We ran r2SCAN ΔSCF on r2SCAN+rVV10 geometries on a surface Hf atom (bonded to 6 O, and to Se of the adsorbate; 1.7 Å below the adsorbate-free surface's top heavy atom) beside reacted H2Se (split into HSe (on Hf) and H (on O)) on HfO₂(-111) (monoclinic, hydroxylated, 2.3 terminal OH nm⁻² + 2.3 bridging OH nm⁻²) (θ = 0.76 nm⁻²) (remark: its lab check passed, but had no case like this; other products may be lower; less sure for a transition metal in a compound) and found that its Hf 4f7/2 relative binding energy (substrate line set to zero) is -0.04 eV, its initial-state part of BE(Hf 4f7/2) − BE(substrate Hf 4f7/2) is 0.02 eV and its relaxation contribution to the Hf 4f7/2 chemical shift with respect to the substrate peak is -0.06 eV.